## cubic Na3Li5Te4 (P-43m)
GGA-PBEsol results
mean clamped-ion dielectric constant: 4.754
isotropically averaged refractive index n(λ → ∞): 2.180
signed birefringence (nε − nω): 0.000

## orthorhombic Ga3Al2AsSb4 (Imm2)
r2SCAN meta-GGA results
computed energy gap: 0.67 eV

## rhombohedral InAl5N6 (R3)
r2SCAN meta-GGA results
elastic-constant Debye temperature TD: 782.2 K

## monoclinic Hf2Te3Se (Cm)
HSEsol results
DOS within ~0.4 eV of EF: 0.109 states/eV per atom

## tetragonal CsKHgO2 (I4mm)
AM05 results
mean atomic volume: 24.7 Å³/atom

## WMoS2Se2 (P-6m2)
r²SCAN+D3(BJ) results
lowest optical phonon frequency at Γ (imaginary shown as negative): 25.68 cm^-1

## orthorhombic CsAuMnTe2 (Cmme)
MACE-MPA-0 (machine-learned potential) results
remark: not the ground state; without LO-TO splitting
maximum zone-center phonon frequency (no LO-TO splitting): 197 cm^-1

## thorianite (thorium dioxide)
RS-DDH results
computed smallest valence-to-conduction band gap at the same k-point: 6.687 eV
experimental value: band gap = 5.75 eV